compound; case; functional; remark; result
clean (0001) surface of ruthenium; "surface Ru atom (bonded to 9 Ru, and to N of the adsorbate; 0.1 Å above the adsorbate-free surface's top heavy atom; one of 2 alike) beside intact adsorbed Sn(NMe2)4, at a coverage of 0.99/nm²"; RPBE ΔSCF on r²SCAN+rVV10 geometries; "its lab check passed, but had no case like this; partly dissociated, with a bond stretched by over 18%; at best metastable, as a reacted form is lower"; "Ru 3d5/2 binding energy (referenced to the Fermi level, calibrated to one measured line) 279.86 eV; Ru 3d5/2 CLS relative to the substrate component -0.13 eV"
otherwise hydrogen-terminated Si(001) 2x1 surface; reaction Cl* + H* → HCl(g) (recombinative desorption) at the two atoms of one dimer (Ge-Cl and Ge-H), in-plane supercell area 2.36 nm²; HSE06-D3(BJ)//r²SCAN+rVV10; not checked against measurements; "reaction energy with products at infinite separation 2.19 eV; reaction energy to the adsorbed products, before desorption 1.85 eV; energy of desorption of the gaseous product 0.34 eV"